Computed values

Task: estimate the r2SCAN+D3(BJ) result for Sn₂CuO₃ [No. 99].
Answer: lattice parameter along the a axis 3.803 angstrom, cell length c 13.22 angstrom, crystallographic density D_x 6.060 g/cm³, mean nearest-neighbour distance 2.078 angstrom, shortest Sn–X distance (X in the first shell) 2.198 angstrom and longest center-to-vertex distance in the Sn coordination polyhedron 2.237 angstrom